DFT results

BaPtO3 (Cmcm)
functional: PET-OMAD-S (machine-learned potential)
remark: without LO-TO splitting
highest optical phonon frequency at Γ: 580 1/cm

MnTi3Mo2 (R-3m, no. 166)
functional: HSE06 hybrid DFT
mean atomic volume: 15.1 Å^3/atom

LuLaO3 (P-6m2, no. 187)
functional: PET-OMat-S+D3(BJ) (machine-learned potential)
K_0: 108 GPa

Rb2GeF4Br2 (I4/mmm, no. 139), +1.5% (100) biaxial strain
functional: B3PW91
computed E_gap: 5.65 eV

AlClI2 (P1, no. 1)
functional: r²SCAN+D3(BJ)
mean atomic volume: 32.2 Å^3/atom

RuMo3CN3 (Pm, no. 6)
functional: DFT (PBEsol)
remark: without LO-TO splitting
highest optical phonon frequency at Γ: 735 1/cm

SnHgSe (Cmme, no. 67), at a pressure of 6 GPa
functional: r²SCAN+SOC
computed E_gap: 0.00 eV

Mg2SbAsO6 (Cmcm)
functional: r2SCAN meta-GGA
mean high-frequency relative permittivity: 3.314
static refractive index n(0) averaged over directions: 1.821

PdNbSi (P6_3/mmc, no. 194)
functional: r2SCAN meta-GGA
electronic density of states near the Fermi level (within about 0.2 eV): 0.474 states/eV per atom
orientationally averaged unscreened plasma frequency: 3.239 eV
Drude plasma frequency for light polarized in the basal plane: 3.103 eV
intraband plasma energy for polarisation parallel to the c axis: 3.495 eV
directionally averaged resistivity–mean free path product: 18.44 10⁻¹⁶ Ω m²
in-plane ρλ product: 20.23 10⁻¹⁶ Ω m²

ordered Mg0.75Zn0.25O (C2/m, no. 12), +0.75% (100) biaxial strain
functional: HSE06 hybrid DFT
computed minimum vertical band gap: 5.468 eV

AlAgSe2O8 (C2/m, no. 12)
functional: DFT (PBEsol)
remark: without LO-TO splitting
highest optical phonon frequency at Γ: 919 1/cm

NiYB2 (Amm2, no. 38), +1.5% strain applied along the [100] axis
functional: SCAN+rVV10
mean atomic volume: 13.6 Å^3/atom

KAuO2 (Cmcm), -1.5% biaxial strain in the (001) plane
functional: optB88-vdW
total energy per atom referenced to zero strain: 1.936 meV per atom
average in-plane stress (tensile positive): -1.104 GPa

Mn3MgSe3Te (P3m1, no. 156)
functional: DFT (PBEsol)
remark: not the ground state
formation enthalpy: -0.34 eV per atom

TiO2(B) (C2/m, no. 12)
functional: r²SCAN+D3(BJ)
mean high-frequency relative permittivity: 5.533
static refractive index n(0) averaged over directions: 2.352
expt.: TiO2 (phase not stated): refractive index = 2.72 (powder, at 589 nm, pigment); TiO2 (rutile, P42/mnm): electronic permittivity = 7.33 (low temperature)

beta-Lu2Si2O7
functional: r2SCAN meta-GGA
total (electronic + ionic) dielectric constant: 8.5

SrCuPtGa2 (I-4m2)
functional: optB88-vdW
remark: doubtful: it includes the strain energy of another functional's geometry
formation enthalpy: -0.58 eV per atom

ordered Ga0.2In0.8As0.6Sb0.4 (R3m, no. 160)
functional: DFT (PBEsol)
formation enthalpy: -0.14 eV per atom

Zr2Ge (I4/mcm, no. 140)
functional: BEEF-vdW
K_0: 121 GPa

ordered Ta0.5Nb0.5Co3Al2 (I4/mmm, no. 139), -1.5% (001) biaxial strain
functional: MACE-MPA-0 (machine-learned potential)
remark: without LO-TO splitting
highest optical phonon frequency at Γ: 383 1/cm

TiSiO4 (Pnc2, no. 30)
functional: r²SCAN+D3(BJ)-ATM
softest optical mode frequency at q = 0 (negative if unstable): 180.7 1/cm
mean high-frequency relative permittivity: 5.143
static refractive index n(0) averaged over directions: 2.268

GaIn2Sc4N7 (R3m, no. 160)
functional: r2SCAN meta-GGA
average electron effective mass: 0.48 m0

La2ZnN2 (I4/mmm, no. 139)
functional: r2SCAN meta-GGA
formation enthalpy: -1.12 eV per atom

GaAuZr6 (Pm-3, no. 200)
functional: DFT (PBEsol)
remark: without LO-TO splitting
highest optical phonon frequency at Γ: 250 1/cm